formula	space group	method	formation energy [eV per atom]
TaCuRbN₂	P4̄m2, no. 115	SevenNet-l3i5 (machine-learned potential)	-0.24